Ag5PO4Se in P4/nmm, Va(Ag), site 2c at 0.25 0.25 0.03, in the growth that favours it most by r²SCAN with HSE06 band edges → charge-state 0 formation energy (E_F at the VB maximum) 1.21 eV, charge-state -1 formation energy (E_F at the VB maximum) 1.27 eV
(010) ZnMgLa2S5 surface in Cmc21, S-terminated, with Mg beneath by DFT (r2SCAN) → mean in-plane tensile surface stress 2.2 N/m